Within hybrid DFT (HSE06), AgScP$_2$Se$_6$ in P$\bar{3}$1c is found to have a calculated E$_g$ (direct) of 2.46 eV and a calculated SOC-corrected band gap of 2.38 eV. YbSiO$_2$(OH)$_2$ in P2$_1$/c was studied in r²SCAN+rVV10, where its calculated E$_g$ (direct) equals 0.08 eV and its calculated SOC-corrected band gap equals 0.00 eV. RbNa2SbO4 in I-42m was studied in hybrid DFT (HSE06), where its calculated E$_g$ (direct) equals 4.50 eV, its calculated SOC-corrected band gap equals 4.48 eV and its calculated spin-orbit-corrected direct band-gap energy equals 4.48 eV. Ba$_3$CdSb$_2$O$_9$ in P$\bar{3}$m1 was studied in DFT (r2SCAN), where its calculated E$_g$ (direct) equals 1.22 eV and its calculated SOC-corrected band gap equals 1.04 eV. Within hybrid DFT (HSE06), C$_{10}$H$_{17}$ON in P1 is found to have a calculated E$_g$ (direct) of 6.95 eV and a calculated SOC-corrected band gap of 6.95 eV. Li$_3$AmBr$_6$ in C2 was studied in hybrid DFT (HSE06), where its calculated E$_g$ (direct) equals 2.54 eV. vacancy-ordered double perovskite Cs$_2$TiBr$_6$ was studied in hybrid DFT (HSE06), where its calculated E$_g$ (direct) equals 2.74 eV and its calculated SOC-corrected band gap equals 2.62 eV. In the lab, Cs2TiBr6 (Fm-3m) shows a band gap of 1.82 eV. C16H32CuN14O6 in P-1 was studied in hybrid DFT (HSE06), where its calculated E$_g$ (direct) equals 4.17 eV.